[HSE06] As dangling bond (backed by two Ga and one In) with S in place of the As near the interface of Al2O3 on In0.5Ga0.5As(110), 0.6 Å into the In₀.₅Ga₀.₅As from interface 1, its upper (110) face against Al₂O₃ (remark: one site in one model; one charge is only metastable; the carrier is trapped on other atoms nearby; this method missed its lab check): +1/0 CTL relative to the In₀.₅Ga₀.₅As VBM = -0.21 eV